{"formula": "Pt3S2Se4", "sg": "C2/m", "case": "neutral Pt vacancy (next to 1 S and 5 Se), 27-atom cell", "xc": "rev-vdW-DF2", "remark": "doubtful: the cell, or its vacuum, may be too small for this result", "density of states within about 0.4 eV of the Fermi level [states/eV per atom]": 0.263}
{"formula": "9R Li", "sg": "R-3m", "case": "neutral Li vacancy (site 2 of 2), 48-atom cell", "xc": "DFT (PBE)", "density of states within about 0.4 eV of the Fermi level [states/eV per atom]": 0.456}
{"formula": "LiRhAl2", "sg": "I4/mmm", "case": "with +2% equibiaxial strain applied parallel to (001)", "xc": "DFT (PBE)", "density of states within about 0.4 eV of the Fermi level [states/eV per atom]": 0.380}
{"formula": "TlAuP2", "sg": "R3m", "case": "Au_P^{0} (next to 1 Au and 3 Tl), 28-site supercell", "xc": "DFT (PBEsol)", "density of states within about 0.4 eV of the Fermi level [states/eV per atom]": 0.501}
{"formula": "Rb2SbCl6", "sg": "Fm-3m", "xc": "SCAN", "density of states within about 0.4 eV of the Fermi level [states/eV per atom]": 0.256}
{"formula": "ordered Sn0.25Si0.75", "sg": "R-3m", "case": "V_Si^{0} (next to 4 Si), 32-site supercell", "xc": "WC", "density of states within about 0.4 eV of the Fermi level [states/eV per atom]": 0.172}
{"formula": "Nb2TaCN2", "sg": "Amm2", "xc": "r2SCAN meta-GGA", "density of states within about 0.4 eV of the Fermi level [states/eV per atom]": 0.429}
{"formula": "ZrWC", "sg": "P3m1", "case": "V_W^{0}, 27-site supercell", "xc": "LAK", "density of states within about 0.4 eV of the Fermi level [states/eV per atom]": 0.409}
{"formula": "OsFeSb3As", "sg": "Pm", "case": "P_Sb (next to 2 Fe, 1 Os and 3 Sb), dopant: P, 8.33%", "xc": "DFT (PBEsol)", "density of states within about 0.4 eV of the Fermi level [states/eV per atom]": 0.416, "spin polarisation near the Fermi level [%]": -0.98, "net spin moment of the cell [μB]": 0.709, "largest spin moment on one atom [μB]": 0.443}
{"formula": "CaCd3Ge", "sg": "P4/nmm", "xc": "DFT (PBE)", "density of states within about 0.4 eV of the Fermi level [states/eV per atom]": 0.408}
{"formula": "HfTi3Si4", "sg": "Pm", "xc": "PBE+rVV10L", "density of states within about 0.4 eV of the Fermi level [states/eV per atom]": 0.395}
{"formula": "CrH2", "sg": "Fm-3m", "case": "Sn substituting for Cr, 1 in 8", "xc": "DFT (PBE)", "remark": "not the ground state", "density of states within about 0.4 eV of the Fermi level [states/eV per atom]": 0.411, "spin polarisation near the Fermi level [%]": 35.72, "net spin moment of the cell [μB]": 19.46, "largest spin moment on one atom [μB]": 2.788}
{"formula": "PtPdSi2", "sg": "Pmc21", "case": "Sn_Si (next to 2 Pd, 4 Pt and 2 Si), +2.4% biaxial strain in the (010) plane (indexed on the ordered cell), 25% Sn doping", "xc": "DFT (PBEsol)", "density of states within about 0.4 eV of the Fermi level [states/eV per atom]": 0.261}
{"formula": "CuSnO2", "sg": "P4mm", "case": "Ga_Cu, dopant: Ga, 12.5%", "xc": "rev-vdW-DF2", "density of states within about 0.4 eV of the Fermi level [states/eV per atom]": 0.262}
{"formula": "Pt12PdAu2", "sg": "C2/m", "xc": "DFT (PBEsol)", "remark": "doubtful", "density of states within about 0.4 eV of the Fermi level [states/eV per atom]": 1.296}
{"formula": "Ba2TaZrO6", "sg": "P4/mmm", "case": "V_O^{0} (next to 2 Zr), 30-site supercell", "xc": "DFT (PBEsol)", "density of states within about 0.4 eV of the Fermi level [states/eV per atom]": 0.248}
{"formula": "Ti3Ta2Si3", "sg": "Ama2", "case": "Sc_Ta (15-fold site), dopant: Sc, 25%", "xc": "r2SCAN meta-GGA", "density of states within about 0.4 eV of the Fermi level [states/eV per atom]": 0.596}
{"formula": "Mg4PbP2As2", "sg": "P4/mmm", "case": "V_P^{0}, 36-site supercell", "xc": "DFT (PBEsol)", "remark": "doubtful: the cells may differ in a second way, such as a distortion that only some of them made, so their differences needn't come from the stated change", "density of states within about 0.4 eV of the Fermi level [states/eV per atom]": 0.254}
{"formula": "AgAl6", "sg": "C2/m", "case": "Cu_Ag, on 1 of 4 sublattice sites", "xc": "DFT (PBEsol)", "remark": "doubtful", "density of states within about 0.4 eV of the Fermi level [states/eV per atom]": 0.371}
{"formula": "Fe5PtNi4", "sg": "P4/mmm", "case": "Mn_Fe (site 2 of 3), dopant: Mn, 10%", "xc": "DFT (PBEsol)", "density of states within about 0.4 eV of the Fermi level [states/eV per atom]": 0.890, "spin polarisation near the Fermi level [%]": -29.84, "net spin moment of the cell [μB]": 32.47, "largest spin moment on one atom [μB]": 2.825}
{"formula": "B1 scandium arsenide", "xc": "DFT-LDA", "density of states within about 0.4 eV of the Fermi level [states/eV per atom]": 0.148}
{"formula": "BeZrB", "sg": "P-6m2", "case": "Ti_Zr, on 1 of 8 sublattice sites", "xc": "r2SCAN+rVV10", "density of states within about 0.4 eV of the Fermi level [states/eV per atom]": 0.388}
{"formula": "ordered WGe0.5Si1.5", "sg": "Cmmm", "case": "Nb_W (next to 10 Si), on 1 of 8 sublattice sites", "xc": "DFT (PBEsol)", "density of states within about 0.4 eV of the Fermi level [states/eV per atom]": 0.202}
{"formula": "Ru3Cu3Al2", "sg": "R-3m", "case": "neutral Ru-on-Cu antisite (next to 2 Cu and 6 Ru), 32-atom cell", "xc": "DFT (PBE)", "density of states within about 0.4 eV of the Fermi level [states/eV per atom]": 0.701}
{"formula": "LiCaSn", "sg": "P-6m2", "case": "Cd_Li (3-fold site), on 1 of 12 sublattice sites", "xc": "r2SCAN meta-GGA", "remark": "doubtful", "density of states within about 0.4 eV of the Fermi level [states/eV per atom]": 0.307}
{"formula": "ordered Ta2Se0.5S0.5", "sg": "P4mm", "case": "Te_S, on 1 of 4 sublattice sites", "xc": "optB88-vdW", "density of states within about 0.4 eV of the Fermi level [states/eV per atom]": 0.538}
{"formula": "ordered ScGa0.5Al0.5", "sg": "Cmmm", "xc": "PW91", "density of states within about 0.4 eV of the Fermi level [states/eV per atom]": 0.669}
{"formula": "Hf2CrN3", "sg": "Fmmm", "xc": "rSCAN", "density of states within about 0.4 eV of the Fermi level [states/eV per atom]": 0.263, "spin polarisation near the Fermi level [%]": 14.84, "largest spin moment on one atom [μB]": 3.141}
{"formula": "zirconium triselenide", "sg": "P21/m", "case": "V_Zr^{0}, 32-site supercell", "xc": "r2SCAN meta-GGA", "density of states within about 0.4 eV of the Fermi level [states/eV per atom]": 0.302}
{"formula": "HfMoC", "sg": "P3m1", "case": "B_C, on 1 of 9 sublattice sites", "xc": "DFT (PBE)", "density of states within about 0.4 eV of the Fermi level [states/eV per atom]": 0.657}
{"formula": "211 MAX phase Nb2AlC", "case": "(0001) biaxial strain ε∥ = -0.75%, ordered-cell indexing", "xc": "DFT (PBE)", "density of states within about 0.4 eV of the Fermi level [states/eV per atom]": 0.362}
{"formula": "ordered Ta0.8Nb0.2N", "sg": "P-6m2", "xc": "r2SCAN meta-GGA", "density of states within about 0.4 eV of the Fermi level [states/eV per atom]": 0.049}